First-principles data

| crystal | symmetry | case | theory | remark | work function Φ [eV] |
|---|---|---|---|---|---|
| Ir4LaGe6 | - | slab model of the (001) surface, thickness ≈ 9 Å, indices referred to the ordered cell, Sn substituted for the outermost Ge | r2SCAN meta-GGA | - | 4.63 |
| Pd5Sc4Ca | - | slab model of the (110) surface, thickness ≈ 9 Å, indices referred to the ordered cell | r2SCAN meta-GGA | - | 3.40 |
| ordered RuGe0.5Si0.5 (110) surface | Fm-3m, no. 225 | 6.3 Å thick layer | DFT (PBEsol) | - | 4.88 |
| VMo3Se7Te | Cm, no. 8 | two-dimensional crystal, 1 layer thick | rVV10 | doubtful | 5.51 |
| Ir2Mg2Sr (100) surface | I4/mmm, no. 139 | 10.9 Å thick layer | HSE06 hybrid DFT | - | 3.77 |
| WPt2 | Immm | (010) surface, 7.9 Å film | mTASK | - | 4.46 |
| NiCoFe3 (110) surface | P4mm, no. 99 | 5.2 Å thick layer | r2SCAN meta-GGA | - | 4.62 |
| CuAgO2 (010) surface | P21/c, no. 14 | 9.8 Å thick layer | r2SCAN meta-GGA | - | 5.80 |
| NiPtCo2 (100) surface | I4/mmm, no. 139 | 7.2 Å thick layer | MS1 | - | 4.76 |
| MoZr2Ge2 (100) surface | P4/mbm, no. 127 | 10.2 Å thick layer | r2SCAN+SOC | - | 3.96 |
| Pd5Au2Zn2 | C2/m | (100) surface, 11.2 Å film | optB86b-vdW | - | 4.99 |
| Mg2B | C2/m | (100) surface, 10.8 Å film | optB86b-vdW | - | 3.64 |